LaGa<sub>6</sub>Al (P4/mmm), Ni<sub>Al</sub>, 1 out of 4 by r2SCAN (remark: doubtful) → ΔE<sub>sub</sub> -1.22 eV
stannite-type Cu<sub>2</sub>ZnSnS<sub>4</sub>, Sc<sub>Sn</sub>, 1 out of 5 by PET-OMat-S (machine-learned potential) → ΔE<sub>sub</sub> -3.08 eV
Si<sub>6</sub>CGe<sub>5</sub> (C222), Ga<sub>Si</sub> (next to 1 C), 1 out of 12 by PBEsol+D3 (remark: doubtful: it includes the strain energy of another functional's geometry) → ΔE<sub>sub</sub> 0.08 eV
CdI<sub>2</sub> (P-3m1), Se<sub>I</sub> (site 2 of 5), 1 out of 30 by r2SCAN+D3(BJ) → ΔE<sub>sub</sub> 1.88 eV
Ce<sub>2</sub>Si<sub>7</sub> (Cmmm), Sn<sub>Si</sub> (4-fold site), 1 out of 28 by HSE06 (remark: doubtful: it includes the strain energy of another functional's geometry) → ΔE<sub>sub</sub> 0.93 eV
BaSrTe2 (R3m), Sb substituting for Te (site 2 of 2), 1 in 14 by BLYP+D3 (remark: doubtful: it includes the strain energy of another functional's geometry) → ΔE<sub>sub</sub> 2.39 eV
V<sub>5</sub>B<sub>2</sub>Ge (Fmmm), Zn<sub>Ge</sub>, 1 out of 4 by r2SCAN → ΔE<sub>sub</sub> 2.22 eV
Co2HfSi2 (I4/mmm), Ir substituting for Co, 1 in 10 by MACE-MPA-0 (machine-learned potential) → ΔE<sub>sub</sub> -0.22 eV
FePt<sub>2</sub>Cu (Pmmm), Ru<sub>Fe</sub>, 1 out of 8 by MACE-MPA-0 (machine-learned potential) → ΔE<sub>sub</sub> 1.36 eV
Li2Cu2TeO6 (C2/m), Hg substituting for Li, 1 in 8 by BEEF-vdW (remark: doubtful: it includes the strain energy of another functional's geometry) → ΔE<sub>sub</sub> 4.53 eV
CuInTe<sub>2</sub> (I-42d), Co<sub>Cu</sub>, 1 out of 8 by r2SCAN (remark: doubtful) → ΔE<sub>sub</sub> 0.85 eV
Sc<sub>3</sub>MnS<sub>6</sub> (R3), Zr<sub>Sc</sub> (site 1 of 3), 1 out of 9 by PBEsol → ΔE<sub>sub</sub> 0.24 eV
Sb<sub>2</sub>SSe<sub>2</sub> (R3m), As<sub>S</sub>, 1 out of 7 by rVV10 → ΔE<sub>sub</sub> 1.09 eV
ZrSnS<sub>2</sub>Te<sub>2</sub> (P3m1), Ga<sub>Sn</sub> (next to 6 S), 1 out of 8 by MS-PBEl (remark: doubtful: it includes the strain energy of another functional's geometry) → ΔE<sub>sub</sub> 0.13 eV
Hf<sub>4</sub>SSe<sub>3</sub>Te<sub>4</sub> (Pm), Lu<sub>Hf</sub> (site 3 of 4), 1 out of 8 by HSE06+D3(BJ) (remark: doubtful: it includes the strain energy of another functional's geometry) → ΔE<sub>sub</sub> -0.44 eV
KLiS (P6<sub>3</sub>/mmc), Br<sub>S</sub>, 1 out of 8 by PBEsol → ΔE<sub>sub</sub> 1.15 eV
CaLaAuSn (F-43m), Pb<sub>Sn</sub>, 1 out of 8 by PBEsol → ΔE<sub>sub</sub> 0.30 eV
La<sub>12</sub>InSn<sub>3</sub> (P4/mmm), As<sub>Sn</sub> (site 1 of 2), 1 out of 6 by PET-MAD-S 1.6 (machine-learned potential) → ΔE<sub>sub</sub> -0.15 eV
CuBi4Te7 (P-3m1), Sn substituting for Bi (site 2 of 2), 1 in 12 by PET-OMat-S (machine-learned potential) (remark: doubtful: it includes the strain energy of another functional's geometry) → ΔE<sub>sub</sub> 0.04 eV
SrMg<sub>5</sub>Zn<sub>2</sub> (Immm), In<sub>Mg</sub> (10-fold site), 1 out of 15 by HSE06 → ΔE<sub>sub</sub> -0.46 eV
LaPtAuAl5 (Imm2), Lu substituting for La, 1 in 4 by MS0 (remark: doubtful: it includes the strain energy of another functional's geometry) → ΔE<sub>sub</sub> 1.01 eV
SrNi<sub>4</sub>O<sub>8</sub> (R-3m), Si<sub>Ni</sub> (site 1 of 2), 1 out of 8 by r2SCAN → ΔE<sub>sub</sub> -5.62 eV
AmOCl (P4/nmm), I<sub>Cl</sub>, 1 out of 8 by r2SCAN (remark: doubtful: it relaxed to a cell whose proportions differ from the given one's by over 8%) → ΔE<sub>sub</sub> 1.62 eV
V<sub>7</sub>Co (Im-3m), Mo<sub>V</sub> (next to 8 V), 1 out of 28 by r2SCAN → ΔE<sub>sub</sub> -0.26 eV
Ta<sub>3</sub>MoAs<sub>4</sub>P<sub>4</sub> (Cm), W<sub>Ta</sub> (next to 5 As, 3 P and 3 Ta), 1 out of 9 by r2SCAN+SOC (remark: doubtful: it includes the strain energy of another functional's geometry) → ΔE<sub>sub</sub> 1.35 eV
MgTiZn<sub>6</sub> (P4/mmm), Ca<sub>Mg</sub>, 1 out of 4 by HSE06 → ΔE<sub>sub</sub> 0.52 eV
Hf<sub>2</sub>ZrS<sub>4</sub>Se<sub>2</sub>, Nb<sub>Zr</sub> in a sheet, 1 out of 4 by TM (remark: doubtful: it includes the strain energy of another functional's geometry) → ΔE<sub>sub</sub> 2.23 eV
ScCu4Al (F-43m), Zn substituting for Al, 1 in 4 by r2SCAN+D3(BJ)-ATM → ΔE<sub>sub</sub> 0.47 eV
NbVP (P31m), Mn<sub>V</sub>, 1 out of 9 by PET-OMat-S (machine-learned potential) → ΔE<sub>sub</sub> 0.15 eV
Rb4PtAs2 (R-3m), Te substituting for As, 1 in 8 by HSE06 → ΔE<sub>sub</sub> -1.57 eV
scheelite-type SrMoO<sub>4</sub>, Ir<sub>Sr</sub>, 1 out of 4 by MS0 (remark: doubtful: it includes the strain energy of another functional's geometry) → ΔE<sub>sub</sub> 10.11 eV
Y<sub>2</sub>C<sub>3</sub>N<sub>6</sub> (C2/m), Sn<sub>Y</sub>, 1 out of 6 by r2SCAN → ΔE<sub>sub</sub> 7.14 eV